Computed values

Q: What does transition-state theory on HSE06-D3(BJ)//r2SCAN+rVV10 give for the reaction MoOF3* + H2 → MoHOF2* + HF on NH₂/NH-terminated a-Si₃N₄ (4.3 and 4.3 groups/nm², respectively) following N–H* + MoOF₄(g) → N–MoOF₃* + HF(g) (supercell area 1.16 nm², p_gas = 10 Pa) (remark: not checked against measurements; an unconfirmed saddle; its edge-sharing tetrahedra may be unusually reactive; one patch of a glass that a learned potential made; the slab has a lower form; with estimated vibrations)?
A: The activation energy for reaction out of the adsorbed state from the Arrhenius equation at 250 °C is 1.56 eV, the log10 of the rate constant from the adsorbed state in s⁻¹ at 250 °C is -3.1, the base-10 logarithm of the reverse rate coefficient in s⁻¹ at 250 °C is 5.7 and the log10 of the reaction probability per surface collision at 250 °C is -15.9.

Task: estimate the transition-state theory on rev-vdW-DF2//r2SCAN+rVV10 result for the reaction O-H* + RuCpEt(CO)2 → O-Ru(C5H5)(CO)2* + C2H6 (RuCpEt(CO)2 = dicarbonyl(cyclopentadienyl)(ethyl)ruthenium) on amorphous SiO2 with 4.1 OH per nm² (1.45 nm² cell, gas at 10 Pa) (remark: this method missed its lab check on sticking probabilities; an approximate top, which may be no true saddle; one patch of a glass that a learned potential made; the slab has a lower form).
Answer: activation energy for reaction out of the adsorbed state from the Arrhenius equation at 250 °C 0.98 eV, log10 of the rate constant from the adsorbed state in s⁻¹ at 250 °C 4.7, base-10 logarithm of the reverse rate coefficient in s⁻¹ at 250 °C -1.6 and log10 of the reaction probability per surface collision at 250 °C -6.4

Task: estimate the transition-state theory on rev-vdW-DF2//r2SCAN+rVV10 result for the reaction [C6H13S]* + HfCl4 → Cl* + [C6H13S]HfCl3* at a full inhibitor layer of hexanethiol (bound by HexSH → C6H13S* + ½ H2; 5.7 per nm²), less one molecule per cell, on Ru(0001) (clean surface) (supercell area 1.57 nm², p_gas = 10 Pa) (remark: not checked against measurements; from a constrained structure, not a true saddle; the top may be a constrained point on the way into the layer; with estimated vibrations).
Answer: activation energy for reaction out of the adsorbed state from the Arrhenius equation at 250 °C 0.98 eV, log10 of the rate constant from the adsorbed state in s⁻¹ at 250 °C 2.6, base-10 logarithm of the reverse rate coefficient in s⁻¹ at 250 °C 0.6 and log10(forward TOF / s⁻¹) at 250 °C, without the back reaction -6.5